Crystal; Functional; Remark; Rate constant k_ex(25 °C) per path for exchange with a surface atom [s⁻¹]; Rate constant k_ex(100 °C) per path for exchange with a surface atom [s⁻¹]; Rate constant k_ex(250 °C) per path for exchange with a surface atom [s⁻¹]; Rate constant k_ex(400 °C) per path for exchange with a surface atom [s⁻¹]
single cobalt adatom on Mo(110) whose surface layer is a quarter Pd; transition-state theory on RPBE with r2SCAN+rVV10's prefactor; "not checked against measurements; functionals disagree on its spin; the added element's arrangement is assumed; the prefactor is assumed, and may be tenfold off"; 32; 5100; 1.7e+06; 4.1e+07
Au/Al(111) (single adatom, 1.5% biaxial compression); transition-state theory on PBEsol with r2SCAN+rVV10's prefactor; "not checked against measurements; the prefactor is assumed, and may be tenfold off"; 49; 6200; 1.5e+06; 3.2e+07
a single Pt adatom on Cu(110) under 3% of biaxial tension; transition-state theory on r2SCAN+rVV10; "not checked against measurements; the adatom is metastable, as it's lower once it enters or rearranges the surface; the prefactor is assumed, and may be tenfold off"; 610000; 1.2e+07; 3.6e+08; 2.4e+09
individual Co atom on the (100) surface of Fe; transition-state theory on r2SCAN+rVV10 with RPBE's prefactor; "this method missed its lab check on barriers; the prefactor is assumed, and may be tenfold off"; 1.5e-07; 0.0012; 35; 10000
individual Hf atom on the (100) surface of W; transition-state theory on PBEsol with r2SCAN+rVV10's prefactor; "the same calculation in r2SCAN+rVV10 missed its lab check on barriers; the prefactor is assumed, and may be tenfold off"; 2e-20; 5.6e-14; 1.2e-06; 0.014
individual Y atom on the (100) surface of Pt; transition-state theory on PBEsol with r2SCAN+rVV10's prefactor; "the same calculation in r2SCAN+rVV10 missed its lab check on barriers; the prefactor is assumed, and may be tenfold off"; 7e-05; 0.15; 920; 120000
individual Al atom on the (110) surface of Ir; transition-state theory on RPBE with PBEsol's prefactor; "the same calculation in r2SCAN+rVV10 missed its lab check on barriers; the prefactor is assumed, and may be tenfold off"; 0.017; 12; 22000; 1.4e+06